DFT results

ZrSi3O8 [P3] was studied in PBE, where its average electronic part of the relative permittivity equals 2.300, its directionally averaged long-wavelength refractive index equals 1.516 and its linear birefringence (e-ray index minus o-ray index) equals 0.004.

Within GFN1-xTB (tight binding), WMo3S6Se2 [Cm] (+4.5% biaxial strain in the (100) plane) (remark: doubtful: it relaxed to a cell whose proportions differ from the given one's by over 8%) is found to have an electron band mass of 0.81 m_e.

Within PBE, Mo2Zr3HfN6 [P-3m1] (+0.5% biaxial strain in the (11-20) plane) is found to have a density of states N(E) averaged over approximately EF ± 0.4 eV of 0.415 states/eV per atom.

Within RPBE, Sn2SSe [R-3m] (remark: doubtful: it includes the strain energy of another functional's geometry) is found to have a ΔEf of -0.4 eV/atom.